{"compound": "hungchaoite (MgB4O5(OH)4·7H2O)", "method": "r²SCAN+rVV10", "mean Bader charge (Mg) [e]": 1.78, "mean Bader charge (H) [e]": 0.64, "mean Bader charge (B) [e]": 2.43, "mean Bader charge (O) [e]": -1.44}
{"compound": "thallium molybdenum selenide TlMo3Se3", "space_group": "#176", "method": "r2SCAN meta-GGA", "mean Bader charge (Tl) [e]": 0.63, "mean Bader charge (Mo) [e]": 0.65, "mean Bader charge (Se) [e]": -0.86}
{"compound": "K2ClF6", "space_group": "#12", "method": "r2SCAN meta-GGA", "mean Bader charge (K) [e]": 0.91, "mean Bader charge (Cl) [e]": 1.48, "mean Bader charge (F) [e]": -0.55}
{"compound": "intermetallic Sc2CoNiAl", "space_group": "#44", "method": "r2SCAN meta-GGA", "mean Bader charge (Sc) [e]": 1.49, "mean Bader charge (Co) [e]": -1.99, "mean Bader charge (Ni) [e]": -1.86, "mean Bader charge (Al) [e]": 0.88}
{"compound": "rubidium lithium aluminum arsenide Rb2LiAlAs2", "space_group": "#72", "method": "r²SCAN+rVV10", "mean Bader charge (Rb) [e]": 0.72, "mean Bader charge (Li) [e]": 0.87, "mean Bader charge (Al) [e]": 1.97, "mean Bader charge (As) [e]": -2.14}
{"compound": "intermetallic Ti3ZnGa4", "space_group": "#53", "method": "r2SCAN meta-GGA", "mean Bader charge (Ti) [e]": 1.04, "mean Bader charge (Zn) [e]": -0.29, "mean Bader charge (Ga) [e]": -0.70}
{"compound": "intermetallic NbNi2Pd3", "space_group": "#65", "method": "r2SCAN meta-GGA", "mean Bader charge (Nb) [e]": 1.46, "mean Bader charge (Ni) [e]": -0.03, "mean Bader charge (Pd) [e]": -0.47}
{"compound": "barium iridium vanadium oxide BaIrV2O8", "space_group": "#147", "method": "r2SCAN meta-GGA", "mean Bader charge (Ba) [e]": 1.68, "mean Bader charge (Ir) [e]": 2.01, "mean Bader charge (V) [e]": 2.23, "mean Bader charge (O) [e]": -1.02}
{"compound": "calcium palladium phosphide CaPd4P3", "space_group": "#123", "method": "r2SCAN meta-GGA", "mean Bader charge (Ca) [e]": 1.42, "mean Bader charge (Pd) [e]": -0.12, "mean Bader charge (P) [e]": -0.32}
{"compound": "o-MAX ScMo2AlC2", "method": "r2SCAN meta-GGA", "mean Bader charge (Sc) [e]": 1.67, "mean Bader charge (Mo) [e]": 0.52, "mean Bader charge (Al) [e]": 0.49, "mean Bader charge (C) [e]": -1.60}
{"compound": "Cu5Si", "space_group": "P4/mmm", "method": "r2SCAN meta-GGA", "mean Bader charge (Cu) [e]": 0.00, "mean Bader charge (Si) [e]": -0.01}
{"compound": "thallium iron iridium oxide TlFeIrO6", "space_group": "#149", "method": "r²SCAN+U", "mean Bader charge (Tl) [e]": 1.71, "mean Bader charge (Fe) [e]": 1.95, "mean Bader charge (Ir) [e]": 2.27, "mean Bader charge (O) [e]": -0.99}
{"compound": "TiTa2Pt", "space_group": "Ama2", "method": "r2SCAN meta-GGA", "mean Bader charge (Ti) [e]": 1.22, "mean Bader charge (Ta) [e]": 0.57, "mean Bader charge (Pt) [e]": -2.35}
{"compound": "lanthanum palladium oxide LaPdO3", "space_group": "#167", "method": "r2SCAN meta-GGA", "mean Bader charge (La) [e]": 2.16, "mean Bader charge (Pd) [e]": 1.21, "mean Bader charge (O) [e]": -1.12}
{"compound": "intermetallic YFe3", "space_group": "#194", "method": "r2SCAN meta-GGA", "mean Bader charge (Y) [e]": 1.50, "mean Bader charge (Fe) [e]": -0.50}
{"compound": "Nb12NiIn3", "space_group": "Pmmm", "method": "r2SCAN meta-GGA", "mean Bader charge (Nb) [e]": 0.29, "mean Bader charge (Ni) [e]": -1.04, "mean Bader charge (In) [e]": -0.81}